## CaPt2Sn in Cmcm, #63
r2SCAN results
magnetic moment: 0.00 μB/atom

## (210) NaSr2LaMg4Be4Al8N16 surface in I-4, #82
r2SCAN results
γ_surf: 1.28 J/m²

## MgRhIr2O8 in Immm, #71
r2SCAN results
shear modulus μ: 95 GPa
tensile modulus: 250 GPa

## Hf5Sn7O24 in P1, #1
r²SCAN+rVV10 results
bulk elastic modulus: 199 GPa

## Ti2Co2Sb2H in P-42m, #111, without spin polarization
r²SCAN+rVV10 results
cell volume per atom: 14.5 A^3/atom

## Ag2ZnSiTe4 in I-4
HSE06 results
computed energy band gap: 1.52 eV

## Li3Cd28VSe32 in R3
r²SCAN+rVV10 results
magnetic moment: 0.00 μB/atom

## Ta3AuAl2C in Fd-3m
r2SCAN results
heat of formation: -0.56 eV/atom

## (110) Li3Ta8Ir8Al3Sn5 surface in Cm, #8
r2SCAN results
remark: may be polar
γ_surf: 2.36 J/m²

## rock-salt TaC
PBEsol results
magnetic moment: 0.00 μB/atom

## AgGaO2 in P-4m2
r2SCAN results
magnetic moment: 0.00 μB/atom

## SrY4O6 in Cmcm, #63
r2SCAN results
magnetic moment: 0.00 μB/atom

## Cs16Li16Co7BO32 in P1, #1
HSE06 results
remark: the magnetic order is undecided
largest atomic magnetic moment: 3.04 μB
magnetic polarization J: 0.06 T
energy by which FM order is favored over the best competing order: -3 meV per magnetic atom

## CaHg2O2 in P63/mmc
r2SCAN results
heat of formation: -1.50 eV/atom

## Sc3ZrAlSi2Te in Cmcm, (010) surface
r²SCAN+rVV10 results
γ_surf: 0.27 J/m²

## Zn2BPN4 in I-4, (102) surface
r2SCAN results
γ_surf: 2.06 J/m²

## ScZrInB3 in P-3m1, #164
r2SCAN results
remark: the magnetic order is undecided
largest atomic magnetic moment: 0.08 μB
magnetic polarization J: 0.05 T
abs(P(EF)): 8 %

## K2Ba3Hf2O5ClF5 in P4/nmm
r²SCAN+rVV10 results
me*: 0.89 m₀

## K7Na8MoC16 in Pm, #6
r2SCAN results
largest atomic magnetic moment: 2.18 μB
magnetic polarization J: 0.09 T

## Y2Ni9B in P6/mmm, #191
r2SCAN results
cell volume per atom: 12.7 A^3/atom

## Cs2GeCl4 in P21212
r²SCAN+rVV10 results
bulk elastic modulus: 13 GPa

## (100) Ca4ScGaAl2O10 surface in P2_1/c, #14
r2SCAN results
γ_surf: 1.41 J/m²

## (20-1) Tl2WO4 surface in C2, #5
r²SCAN+rVV10 results
remark: perhaps lowered by a distortion
γ_surf: 0.34 J/m²

## Sr2CoTaO6 in Fm-3m, #225
r2SCAN results
energy above the lowest-energy combination of other phases: -15 meV/atom